DFT results

a missing Ga atom near the Al2O3/Ga-terminated GaAs(001) interface (9.0 Å into the GaAs from interface 2, the lower cation-terminated (001) face of GaAs against Al2O3, at a site bonded to 4 As) was studied in DFT-HSE06 (remark: one site in one model; this method missed its lab check; includes rebonding), where its vertical trap level above E_V of GaAs, charge state -2 → -3 equals 1.04 eV, its ionic relaxation energy in charge state -3 after a vertical transition from charge state -2 equals 0.30 eV, its vertical trap level above E_V of GaAs, charge state -3 → -2 equals 0.59 eV, its ionic relaxation energy in charge state -2 after a vertical transition from charge state -3 equals 0.15 eV and its 1D configuration coordinate offset ΔQ, charge states -2/-3 equals 4.9 amu^½ Å.